Compound; Theory; Remark; Result
Ta₂C(0001) on 6H SiC(0001)B; r2SCAN+rVV10; this method failed a lab check: work of separation; ideal work of separation (W_sep) 5.63 J m-2
Cs₂O(0001) on BaB₂O₄(112̄0); r2SCAN+rVV10; -; "ideal work of separation (W_sep) 0.61 J m-2; shortest interfacial contact distance 2.43 Å; interface dipole Δ -1.33 eV"